Computed values

According to r²SCAN, NaLiBi2 in P4/mmm has a shear modulus of 14 GPa and a Young's modulus of 37 GPa.
According to r²SCAN, Sr2Ag3Sn in Pmc21 has a bulk modulus of 45 GPa.
At the HSE06 level, NiVO4 in C2/c shows a calculated least direct gap of 2.04 eV.
At the r2SCAN+rVV10 level, LaRuAl4Ge2 in P4/mmm shows a net moment of 0.0 μB/atom.
At the r2SCAN, against HSE06's band edges level, a Ti_W center in WO3 in Pbcm shows a defect's donor level, below the conduction-band bottom of 1.52 eV, a defect's acceptor level, above the valence-band top of 1.38 eV, a defect's deepest level, from the nearer band edge of 1.38 eV, a peak of the defect's emission of 0.67 eV and a defect's classical barrier to capture of 0.09 eV.
At the r²SCAN level, FePd2Pt2 in I4/mmm shows a density of 14.98 g/cm³, an energy above competing phases of 8 meV/atom, a cohesive energy of 5.05 eV/atom and a states at Fermi level of 0.81 per eV per atom.
According to r2SCAN+rVV10, a Se_i center in Y5SnTe5 in C2/m has a change of the cell's net moment with one Se atom added of 0.00 μB.
According to HSE06, K2Zn2O3 in P21/c has a calculated band gap of 3.1 eV.
At the r²SCAN level, the (001) facet of Y5CuTe4 in I4/m shows an adsorption energy of whole H2 in r2SCAN of -0.22 eV.
At the r2SCAN+rVV10 level, CaAgBi2 in P4/nmm shows a volume of 27 Å³/atom.
According to r2SCAN+rVV10, the (110) surface of TiIr in Pm-3m has a work function of 4.3 eV.
According to r²SCAN, Ti2CAs in P63/mmc has an energy of formation of -1.0 eV/atom.
At the r2SCAN+U+rVV10 level, InCrTeO6 in P-31c shows a shear modulus of 89 GPa and a Young's modulus of 230 GPa.
At the r2SCAN+rVV10 level, the (100) facet of BaMg2S3 in C2/m shows an ionization energy of 4.7 eV.
At the r2SCAN+rVV10 level, the (010) surface of Li2MgSnS4 in Pmn21 shows a surface energy of 0.3 J/m2.
According to r²SCAN, the (0001) facet of Zr5Ge3 in P63/mcm has an adsorption energy of whole H2O in r2SCAN of -0.93 eV.